Simulation summary

compound; symmetry; case; method; remark; result; measured
HfTi2SnS8; C2/m; -; PET-OMAD-S (machine-learned potential); without LO-TO splitting; top optical phonon 344 cm-1; -
Sc2SeTe2; R-3m; -; PBE+D3(BJ); -; energy of formation -1.35 eV/atom; -
K2MgMn4Sn3; I4/mmm; -; DFT-PBE; -; energy of formation 0.09 eV/atom; -
ZrSSe; C2/m; -; PBE+D3(BJ); -; mean distance from the Zr site to its 6 nearest neighbours 2.621 Å; -
Al₂O₃; R3m, rhombohedral; -; GW (G0W0 from PBE); -; theoretical band gap 6.37 eV; Al2O3 (sapphire, R-3c): band gap 9.0 eV (300 K)
lacunar spinel V₄GaSe₈; F4̄3m, cubic; -; DFT-PBEsol; -; energy of formation -0.75 eV/atom; -
TaWSe4; -; sheet, +1.5% biaxial strain in its plane; DFT (r2SCAN); -; work function 5.47 eV; -
L12 TaIr₃; -; +0.75% (001) biaxial strain; DFT (r2SCAN); -; lowest optical phonon at the zone centre (negative if imaginary) 118.6 cm⁻¹; -